According to r²SCAN, Al6Cu2Ru(11-20) (space group P-3m1, no. 164) (8.1-Å-thick slab) has a density of states within about 0.2 eV of the Fermi level of 0.438 states/eV per atom. According to GGA-PBEsol, FeGaRhZr(110) (space group F-43m, no. 216) (4.3-Å-thick slab) has a density of states within about 0.2 eV of the Fermi level of 1.014 states/eV per atom, a spin polarisation near the Fermi level of -58.06 % and a largest spin moment on one atom of 1.453 μB. According to GGA-PBEsol, MgRh4Zn3(11-20) (space group R-3m, no. 166) (10.6-Å-thick slab) has a density of states within about 0.2 eV of the Fermi level of 0.952 states/eV per atom. At the r²SCAN+SOC level, Pt(111) (9.0-Å-thick slab) shows a density of states within about 0.2 eV of the Fermi level of 1.624 states/eV per atom. According to WC, Ba2GePd(11-20) (space group R3m, no. 160) (4.5-Å-thick slab) has a density of states within about 0.2 eV of the Fermi level of 1.024 states/eV per atom. At the r²SCAN level, FeGa5Ru4 (space group P4/mmm, no. 123) shows a density of states within about 0.2 eV of the Fermi level of 0.678 states/eV per atom, a spin polarisation near the Fermi level of -21.84 % and a largest spin moment on one atom of 2.449 μB. According to HSE, HfPo(001) (space group Fm-3m, no. 225) (8.9-Å-thick slab) (remark: doubtful) has a density of states within about 0.2 eV of the Fermi level of 1.121 states/eV per atom. At the r²SCAN level, the (11-20) surface of La2RhSe (space group R-3m) (8.2 Å film) (remark: doubtful: the average over energy may be far from the value at the Fermi level itself, and can even change the other way) shows a density of states within about 0.2 eV of the Fermi level of 0.686 states/eV per atom. According to HSE, the (0001) surface of Ta2NbCo9 (space group R-3m) (18.5 Å film) has a density of states within about 0.2 eV of the Fermi level of 0.229 states/eV per atom, a spin polarisation near the Fermi level of 8.24 % and a largest spin moment on one atom of 1.771 μB. At the r²SCAN level, the (100) surface of Zr2Ni2Sn (space group P42/mnm) (14.0 Å film) shows a density of states within about 0.2 eV of the Fermi level of 0.642 states/eV per atom. At the r²SCAN+SOC level, Hf2Mg3N6Ta(100) (space group C2/m, no. 12) (19.9-Å-thick slab) shows a density of states within about 0.2 eV of the Fermi level of 0.160 states/eV per atom. At the GGA-PBEsol level, RhSb2Ti5(101) (space group I4/mcm, no. 140) (6.9-Å-thick slab) shows a density of states within about 0.2 eV of the Fermi level of 1.506 states/eV per atom.